According to PET-OMAD-S (machine-learned potential), K3W4O12 [Im-3m] has a mean atomic volume of 12.4 Å³/atom.